First-principles data

Compound; Symmetry; Method; zz component of the Rb electric-field-gradient tensor in its principal axis system [×10²¹ V/m²]; EFG asymmetry (Rb); Rb NQCC (absolute value) [MHz]; Highest NQR transition frequency for Rb [MHz]; zz component of the Cu electric-field-gradient tensor in its principal axis system [×10²¹ V/m²]; EFG asymmetry (Cu)
RbCuTe; No. 187; r²SCAN+rVV10; -4.23; 0.00; 13.7; 6.83; 9.71; 0.00